Simulation summary

a dielectric-dependent hybrid + SOC predicts that the interface of LaScO3 with PbSnO3, (001) orientation, at the in-plane lattice constant of PrScO3 has a ΔE_v (LaScO3 relative to PbSnO3) of -0.675 eV, a theoretical energy gap of LaScO3 of 6.182 eV and a theoretical energy gap of PbSnO3 of 3.028 eV.

a dielectric-dependent hybrid + SOC gives the interface of La0.5Y0.5InO3 with LaSc0.5In0.5O3, (001) orientation, at the in-plane lattice constant of LaSc0.5In0.5O3 a ΔE_v (La0.5Y0.5InO3 relative to LaSc0.5In0.5O3) of 0.023 eV, a theoretical energy gap of La0.5Y0.5InO3 of 4.731 eV and a theoretical energy gap of LaSc0.5In0.5O3 of 6.361 eV.

a dielectric-dependent hybrid + SOC predicts that the interface of β-(Al0.25Ga0.75)2O3 with β-AlIn0.25Ga0.75O3, (010) orientation, at the in-plane lattice constant of β-Ga2O3 (remark: this method failed a lab check: barrier for holes) has a ΔE_v (β-(Al0.25Ga0.75)2O3 relative to β-AlIn0.25Ga0.75O3) of 0.142 eV.

a dielectric-dependent hybrid + SOC gives the interface of β-AlGaO3 with β-(In0.125Ga0.875)2O3, (−201) orientation, at the in-plane lattice constant of β-Ga2O3 (remark: this method failed a lab check: barrier for holes) a ΔE_v (β-AlGaO3 relative to β-(In0.125Ga0.875)2O3) of -0.298 eV.